Simulation summary

Migration of the O interstitial in aluminum arsenide (neutral) was studied in HSE (remark: The program warned of excitonic_instability at the lowest form or on the highest hop, so an electronic state may not be the lowest), where its migration barrier (in all three dimensions) equals 1.63 eV. Within r²SCAN, the (10-10) facet of TiPo (P6₃/mmc) (top layer Po, then 2 Ti) is found to have a work function of 3.9 eV. CaGa4O7 (C2/c) was studied in r²SCAN, where its energy of formation equals -2.3 eV/atom. The Ag vacancy in Ag₃NbS₄ (P-43m) was studied in r2SCAN+rVV10 with HSE06 band edges, where its unpaired electrons (charge 0) equals 1 and its unpaired electrons (charge -1) equals 0.00. Within r²SCAN, the (10-11) facet of MgHf₂Rh₄Zn (R-3m) (top layer half a plane of Mg, then Rh) is found to have a work function of 3.8 eV. Within r2SCAN+rVV10 with HSE06 band edges, Se replacing Br in KInBr₃ (P-3) (at (x, y, z) = (0.09, 0.39, 0.12), Wyckoff 6g) is found to have a unpaired electrons (charge +3) of 0.00, a unpaired electrons (charge +2) of 1, a unpaired electrons (charge +1) of 0.00, a unpaired electrons (charge 0) of 1 and a unpaired electrons (charge -1) of 0.00. Within HSE, the (001) facet of Zn₅SeS₄ (I-4m2) (top layer half a plane of Zn, then S, Zn, S, Zn, S, Zn and Se, from the bulk band edges) is found to have an ionization energy of 6.1 eV. Within r2SCAN+rVV10, a substitutionally disordered alloy of Ge₀.₈₅₇Pb₀.₁₄₃Te (R3m) is found to have a mixing energy of 17.4 meV/atom, an interaction parameter of 0.284 eV per shared site, a density of 6.40 g/cm³ and a volume above Vegard's law of 1.3 %. The (110) surface of La5Si4 (P41212) (ending in 2 La over 2 Si) was studied in r²SCAN, where its work function equals 2.5 eV. Mg on Hf's site next to W on Hf's site in HfZrO4 (Pc) (an ordered alloy) was studied in r²SCAN (remark: some electrons of Mg_Hf–W_Hf(-6) may be the host's own; Mg_Hf–W_Hf(-6) may not be converged; some electrons of W_Hf(-4) may be the host's own), where its binding energy (positive if they attract) (Mg_Hf(-2) + W_Hf(-4) → Mg_Hf–W_Hf(-6)) equals -0.88 eV. Ga2Te5 (Cmc21) was studied in r2SCAN+rVV10, where its calculated layer band gap equals 1.15 eV and its calculated layer band gap with spin-orbit coupling equals 1.14 eV. Ti on Hf's site next to interstitial F in monoclinic HfO2 (P21/c) was studied in r²SCAN (remark: the host may rearrange around Ti_Hf–F_i(0); Ti_Hf–F_i can rearrange into a lower defect; the host may rearrange around F_i(0); F_i can rearrange into a lower defect), where its binding energy (positive if they attract) (Ti_Hf(0) + F_i(0) → Ti_Hf–F_i(0)) equals 0.23 eV. The (131) facet of scandium(III) telluride (C2/m) (top layer Sc₂Te₃, then Sc₂Te₃, from the bulk band edges) was studied in HSE, where its ionization energy equals 5.0 eV. Within DD-RSH-CAM, antisite Bi on the Ca sublattice in Ca₂Bi₂Se₅ (P-3m1) (remark: further charges may be stable) is found to have a transition level above valence band (+1/0) of 1.53 eV and a transition level below conduction band (+1/0) of 0.00 eV. Sn replacing Bi in orthorhombic strontium bismuth tantalate (Cmc2₁) was studied in r2SCAN with HSE06 band edges, where its zero phonon line (hole capture at charge -1) equals 2.23 eV, its relaxation energy (hole capture at charge -1) equals 1.18 eV, its mean phonon energy (hole capture at charge -1) equals 43 meV, its lower bound on the Huang Rhys factor (hole capture at charge -1) equals 27.4, its classical barrier to nonradiative capture (hole capture at charge -1) equals 0.24 eV and its emission peak if radiative (hole capture at charge -1) equals 1.06 eV. The (021) facet of ZnPdPt₂O₆ (Cmmm) (top layer 2 O, then O, from the bulk band edges) was studied in r²SCAN, where its ionization energy equals 6.1 eV.